DFT results

cupric oxide (R-3m, #166), on the lattice of NiO by SevenNet-0 (machine-learned potential) => largest normal-mode wavenumber at the simulation cell's Brillouin-zone center 313.0 cm-1
iron niobium sulfide (FeNbS4) (Cmmm, #65) by MACE-MPA-0 (machine-learned potential) => largest normal-mode wavenumber at the simulation cell's Brillouin-zone center 350.6 cm-1
InAuO (Cmme) by MACE-MPA-0 (machine-learned potential) => largest normal-mode wavenumber at the simulation cell's Brillouin-zone center 543.0 cm-1
PtGeSSe (P4mm) by MACE-MPA-0 (machine-learned potential) => largest normal-mode wavenumber at the simulation cell's Brillouin-zone center 306.5 cm-1
hafnium titanium niobium nitride (HfTiNbN3) (Cmcm, #63) by MACE-MPA-0 (machine-learned potential) => largest normal-mode wavenumber at the simulation cell's Brillouin-zone center 511.7 cm-1, total energy with respect to the I4mm-ordered phase 6.916 meV per atom
cubic potassium niobate, at 6 GPa by PET-OMAD-S (machine-learned potential) => largest normal-mode wavenumber at the simulation cell's Brillouin-zone center 907.3 cm-1
MnSe (R-3m), on the lattice of MnS by DFT-PBE => largest normal-mode wavenumber at the simulation cell's Brillouin-zone center 217.3 cm-1, highest spin magnetic moment among all atomic sites 3.893 μ_B
indium (R-3m, #166) by DFT-PBEsol (remark: doubtful: the k-mesh, or the interpolation on it, may be too coarse) => largest normal-mode wavenumber at the simulation cell's Brillouin-zone center 137.4 cm-1
copper gold antimonide (CuAuSb) (P4/nmm, #129) by PET-OMat-S (machine-learned potential) => largest normal-mode wavenumber at the simulation cell's Brillouin-zone center 158.6 cm-1
strontium hafnium zirconium oxide (Sr2HfZrO6) (P4/mbm, #127) by DFT-PBEsol => largest normal-mode wavenumber at the simulation cell's Brillouin-zone center 808.0 cm-1, total energy with respect to the I4/m-ordered phase 0.087 meV per atom
Ag2ZnSiSe4 (C2), C2 order by MACE-MPA-0+D3(BJ) (machine-learned potential) => largest normal-mode wavenumber at the simulation cell's Brillouin-zone center 433.0 cm-1, total energy with respect to the I-4-ordered phase 100.3 meV per atom
GeSc2Se2Te2 (C2), C2 order by PET-OMAD-S (machine-learned potential) => largest normal-mode wavenumber at the simulation cell's Brillouin-zone center 266.5 cm-1, total energy with respect to the Imm2-ordered phase -2.244 meV per atom
cubic potassium zinc fluoride by MACE-MPA-0 (machine-learned potential) => largest normal-mode wavenumber at the simulation cell's Brillouin-zone center 486.0 cm-1
lithium metatitanate (C2/m, #12), C2/m order with 39% unlike pairs by rigid-ion Morse (force field) (remark: doubtful: it relaxed to a cell whose proportions differ from the given one's by over 8%) => largest normal-mode wavenumber at the simulation cell's Brillouin-zone center 823.8 cm-1, total energy with respect to the C2/c-ordered phase 142.9 meV per atom
thallium indium telluride (TlInTe5) (C2, #5) by MACE-MPA-0 (machine-learned potential) => largest normal-mode wavenumber at the simulation cell's Brillouin-zone center 166.0 cm-1, relative energy vs. the I-4 ordering with 100% heteroatomic pairs -4.138 meV per atom
BaSrZrSnO6 (P42/mmc) by SevenNet-0+D3(BJ) (machine-learned potential) => largest normal-mode wavenumber at the simulation cell's Brillouin-zone center 779.2 cm-1, total energy with respect to the F-43m-ordered phase -2.606 meV per atom
TiO2 (P3121) by DFT-PBEsol => largest normal-mode wavenumber at the simulation cell's Brillouin-zone center 975.1 cm-1, relative energy vs. the P6222 polymorph 0.02 meV per atom
nickel(II) oxide, ultrathin sheet by CHGNet 0.3.0 (machine-learned potential) => largest normal-mode wavenumber at the simulation cell's Brillouin-zone center 533.9 cm-1
Pt (Fm-3m) by EAM (force field) => largest normal-mode wavenumber at the simulation cell's Brillouin-zone center 156.9 cm-1
MnAsO3 (R3m, #160) by SevenNet-l3i5 (machine-learned potential) => largest normal-mode wavenumber at the simulation cell's Brillouin-zone center 670.5 cm-1
yttrium gallium oxide (YGaO3) (R-3, #148), R-3 order with 43% unlike pairs by MACE-MPA-0 (machine-learned potential) => largest normal-mode wavenumber at the simulation cell's Brillouin-zone center 627.5 cm-1, relative energy vs. the R32 ordering with 71% heteroatomic pairs 35.67 meV per atom
YNbO4 (P4/nbm) by MACE-MPA-0 (machine-learned potential) => largest normal-mode wavenumber at the simulation cell's Brillouin-zone center 861.3 cm-1
HfSiO4 (F-43m) by PET-OMat-S (machine-learned potential) => largest normal-mode wavenumber at the simulation cell's Brillouin-zone center 1124 cm-1
AuFeOS (Cmme, #67) by SevenNet-0 (machine-learned potential) => largest normal-mode wavenumber at the simulation cell's Brillouin-zone center 291.4 cm-1